Simulation summary

monoclinic C4H8CaO10P2 [P2/c] was studied in r²SCAN+rVV10, where its exfoliation energy per unit area equals 29.0 meV/Å^2, its E_exf per atom equals 23 meV per atom, its exfoliation energy E_exf with the layer frozen at its bulk geometry equals 54.9 meV/Å^2 and its monolayer ionization energy equals 7.87 eV.
Within r2SCAN, the (001) surface of Ca2ZnSi3 [Fmmm] (ending in 2 Ca over ZnSi and, on the other side, ending in ZnSi over 2 Si) is found to have a γ_avg of 1.15 J m⁻² and a mean tensile surface stress averaged over in-plane directions of 0.4 N/m.
Within HSE06, a (001)-oriented tetragonal PtNd2BaO5 surface [P4/mbm] (a half layer of O termination above BaPt, from the bulk band edges) (remark: 4f levels left out) is found to have an electron affinity χ of 1.6 eV.
Within r2SCAN, a Vac_V^× center in zircon-type gadolinium orthovanadate (vanadium chemical potential at its upper limit) is found to have a ΔEf without atomic relaxation of 17.49 eV and a net moment change of 1 Bohr magnetons.
Within r2SCAN, a (011)-oriented orthorhombic Sn2Nb surface [Fddd] (Sn termination above Nb, Sn, Sn and Nb) is found to have a work function of 4.2 eV.
A V_Ba center in NiAs-type baria [P63/mmc] (at the allowed chemical potentials that minimize its formation energy) was studied in r²SCAN with HSE06 band edges, where its formation energy at the VBM for charge state 0 equals 3.10 eV, its formation energy at the VBM for charge state -1 equals 3.36 eV and its formation energy at the VBM for charge state -2 equals 4.08 eV.
Within r²SCAN+rVV10, the (010) surface of C10H15CaNO9P2 [P-1] (ending in H over O, 3 H, H2O2, H, C2H and CaC4HO4) is found to have a position of filled surface states above the valence band edge of 0.43 eV and a tensile surface stress τ averaged over in-plane directions of 0.1 N/m.
Within r²SCAN+rVV10 with HSE06 band edges, interstitial Se in monoclinic As2Se3 [P21/c] (in the growth that favours it most) is found to have a formation energy (EF = Eg/2) of 1.11 eV.